Calculated properties

Within LAK on r2SCAN geometries, a Ga atom (neighbours O at 1.83, 1.84 and 1.93 Å; H at 1.55 Å; nearest metal Zn at 2.97 Å; 1.55 Å from the defect) at an O vacancy holding one H (charge -1; as H on metal; the missing O was bonded to 3 Ga; nearest metals Ga at 1.6 Å, Ga at 2.1 Å, Ga at 2.2 Å, Zn at 3.2 Å and Ga at 3.6 Å) in amorphous GaZnO_x (Ga/Zn = 5/1) (remark: such values missed their lab check; a learned potential made the glass; metals trap two of the electrons) is found to have a C_Q(⁷¹Ga) of -21.3 MHz and a quadrupolar asymmetry parameter ηQ of 0.87.